Simulation summary

Compound	Symmetry	System	Method	Result
BeBr6Pt	P-1, No. 2	Li incorporated on the Be sublattice	derived from HSE06, and from the study of a defect (r2SCAN+rVV10, against HSE06's band edges, with one trapped carrier's self-interaction removed)	distance of the dopant's acceptor level from the nearer band edge 0.80 eV
LuWO4	P2/c	(11-1) surface	r2SCAN+U	ionization potential 5.1 eV
La3NTe3	Pnma	-	r2SCAN+rVV10	shear modulus 23 GPa; Young's modulus 60 GPa
Ca3Mn2(CN2)5	C2/m	-	r2SCAN+rVV10, without spin-orbit coupling, averaged at 300 K, over all directions	mean hole mass 3.04 mₑ
AgLiS3Si	P2_1/c, No. 14	-	r2SCAN+rVV10	formation energy -0.8 eV per atom
HgIn15O24	P2/c, No. 13	-	r2SCAN	shear modulus 61 GPa; Young's modulus 162 GPa
IrNb2W3	P4/mmm, No. 123	-	r2SCAN	density 15.77 g/cm³; energy above competing phases 111 meV/atom; cohesive energy 7.47 eV/atom; states at Fermi level 0.56 per eV per atom
MgO6PdW	P312, No. 149	-	r2SCAN	volume 11 Å³ per atom